| crystal | space group | system | method | remark | result |
|---|---|---|---|---|---|
| tetragonal Ga₂YLa | #123 | - | DFT (PBEsol) | - | density of states within about 0.2 eV of the Fermi level 0.534 states/eV per atom; mean Fermi velocity 4.022 10⁵ m/s; shear modulus (Hill average) 33.66 GPa; Young's modulus (Hill average) 86.16 GPa; elastic constant C11 87.39 GPa; elastic constant C12 53.71 GPa |
| tetragonal CuCsF₃ (100) surface | #127 | 6.4 Å thin film | PBEsol+SOC | - | density of states within about 0.2 eV of the Fermi level 0.232 states/eV per atom; largest spin moment on one atom 0.128 μB; largest orbital moment on one atom, in size 0.012 μB |
| tetragonal ordered Hf₀.₇₅Zr₀.₂₅C (110) surface | #123 | 11.6 Å thin film | r2SCAN meta-GGA | - | density of states within about 0.2 eV of the Fermi level 0.155 states/eV per atom |
| hexagonal PdLaAs | #194 | - | DFT (PBEsol) | - | density of states within about 0.2 eV of the Fermi level 0.464 states/eV per atom |
| Mo3GeSi5 | Imm2 | (110) surface, 12.2 Å film | HSE06 hybrid DFT | - | density of states within about 0.2 eV of the Fermi level 0.129 states/eV per atom |
| tetragonal CuCeOS | #129 | - | DFT (PBEsol) | - | density of states within about 0.2 eV of the Fermi level 1.540 states/eV per atom; spin polarisation near the Fermi level 95.05 %; largest spin moment on one atom 0.778 μB |
| orthorhombic Al₂Au₃ (100) surface | #62 | 17.9 Å thin film | HSEsol | - | density of states within about 0.2 eV of the Fermi level 0.268 states/eV per atom |
| tetragonal CuPdHfSi₂ (100) surface | #119 | 3.8 Å thin film | v2-sregTM | - | density of states within about 0.2 eV of the Fermi level 0.556 states/eV per atom |
| Mg2NbPd3 | P4/mmm | (110) surface, 4.1 Å film | HSE06 hybrid DFT | - | density of states within about 0.2 eV of the Fermi level 0.645 states/eV per atom |
| BaIrNiSi2 | I-4m2 | (100) surface, 6.0 Å film | r2SCAN meta-GGA | - | density of states within about 0.2 eV of the Fermi level 0.493 states/eV per atom |
| tetragonal Cu₄Ni₂Y (101) surface | #139 | 11.3 Å thin film | r2SCAN meta-GGA | - | density of states within about 0.2 eV of the Fermi level 0.554 states/eV per atom |
| SrPtAuAl5 | Imm2 | (100) surface, 4.1 Å film | HSE06 hybrid DFT | doubtful | density of states within about 0.2 eV of the Fermi level 0.434 states/eV per atom |
| tetragonal Al₂NiNb (100) surface | #119 | 3.8 Å thin film | r2SCAN meta-GGA | - | density of states within about 0.2 eV of the Fermi level 0.484 states/eV per atom |
| ZrNb2CrC4 | R3m | (11-20) surface, 4.7 Å film | DFT (PBEsol) | - | density of states within about 0.2 eV of the Fermi level 0.504 states/eV per atom; spin polarisation near the Fermi level 2.43 %; largest spin moment on one atom 0.323 μB |
| Ga₃Ta₅ | - | (100) thin film, approximately 10 Å thick, with Ge on the outermost Ga sites | r2SCAN meta-GGA | - | density of states within about 0.2 eV of the Fermi level 0.647 states/eV per atom |
| tetragonal AlWNbTi (110) surface | #99 | 11.5 Å thin film | HSE06 hybrid DFT | - | density of states within about 0.2 eV of the Fermi level 0.479 states/eV per atom |
| ZrPd4Zn5 | P4/mmm | (110) surface, 4.3 Å film | BEEF-vdW | doubtful | density of states within about 0.2 eV of the Fermi level 0.625 states/eV per atom |
| orthorhombic Ni₄Pt₃Fe (010) surface | #71 | 5.6 Å thin film | DFT (PBEsol) | - | density of states within about 0.2 eV of the Fermi level 1.488 states/eV per atom; largest spin moment on one atom 3.248 μB |
| LaCu2GaGe | P4/nmm | (100) surface, 8.4 Å film | r2SCAN meta-GGA | - | density of states within about 0.2 eV of the Fermi level 0.714 states/eV per atom |
| IrPdZnSn | I-4m2 | (100) surface, 10.3 Å film | DFT-LDA | - | density of states within about 0.2 eV of the Fermi level 0.407 states/eV per atom |
| tetragonal CrHf₂N₃ (001) surface | #139 | 19.7 Å thin film | HSE06 hybrid DFT | - | density of states within about 0.2 eV of the Fermi level 0.179 states/eV per atom; spin polarisation near the Fermi level 1.29 %; largest spin moment on one atom 3.058 μB |
| tetragonal Au₅YLa₄ (110) surface | #123 | 7.8 Å thin film | r2SCAN meta-GGA | - | density of states within about 0.2 eV of the Fermi level 0.836 states/eV per atom |
| hexagonal Zn₃Co₂Hf₃ (101̄0) surface | #189 | 5.8 Å thin film | DFT (PBEsol) | - | density of states within about 0.2 eV of the Fermi level 0.788 states/eV per atom |
| CaC2-type CeC₂ (110) surface | - | 13.1 Å thin film | MS1 | doubtful: the average over energy may be far from the value at the Fermi level itself, and can even change the other way | density of states within about 0.2 eV of the Fermi level 1.537 states/eV per atom |